Calculated properties

According to r2SCAN, Sc2Pd3In (P-3m1) has an average Bader charge of Sc of 1.63 e, an average Bader charge of Pd of -1.18 e and an average Bader charge of In of 0.29 e.
According to r2SCAN+rVV10, tetragonal K<sub>2</sub>ZnSiTe<sub>4</sub> (I-42m, No. 121) has an average Bader charge of K of 0.79 e, an average Bader charge of Zn of 0.61 e, an average Bader charge of Si of 0.86 e and an average Bader charge of Te of -0.76 e.
According to r2SCAN, hexagonal TiPtGa (P6<sub>3</sub>/mmc, No. 194) has an average Bader charge of Ti of 1.39 e, an average Bader charge of Pt of -1.64 e and an average Bader charge of Ga of 0.25 e.
At the r2SCAN+rVV10 level, triclinic C<sub>12</sub>H<sub>10</sub>N<sub>2</sub>O<sub>4</sub>S (P-1, No. 2) shows an average Bader charge of C of 0.03 e, an average Bader charge of H of 0.13 e, an average Bader charge of O of -0.94 e, an average Bader charge of N of -0.56 e and an average Bader charge of S of 3.15 e.
According to r2SCAN+rVV10, monoclinic Cs<sub>3</sub>Ag<sub>3</sub>Ta<sub>2</sub>S<sub>8</sub> (C2, No. 5) has an average Bader charge of Cs of 0.84 e, an average Bader charge of Ag of 0.34 e, an average Bader charge of Ta of 2.00 e and an average Bader charge of S of -0.94 e.
According to r2SCAN, Sc4Ag3Au2 (P-3m1) has an average Bader charge of Sc of 1.57 e, an average Bader charge of Ag of -0.89 e and an average Bader charge of Au of -1.81 e.
At the r2SCAN level, tetragonal BaMnGe (P4/nmm, No. 129) shows an average Bader charge of Ba of 1.13 e, an average Bader charge of Mn of 0.50 e and an average Bader charge of Ge of -1.62 e.
According to r2SCAN, tetragonal BaZn<sub>2</sub>In<sub>2</sub> (I4/mmm, No. 139) has an average Bader charge of Ba of 1.24 e, an average Bader charge of Zn of -0.22 e and an average Bader charge of In of -0.40 e.